Compound; Symmetry; Case; Method; Defect formation energy [eV]
YPdBC; P4/nmm; neutral vacant boron site, 32-atom host supercell, chemical potentials taken from the elemental phases; GGA-PBEsol; 2.7
Pd6NiCu; C2/m; neutral vacant palladium site (next to 3 Cu, 1 Ni and 8 Pd), 32-atom host supercell, chemical potentials taken from the elemental phases; PET-OMat-S (machine-learned potential); 1.3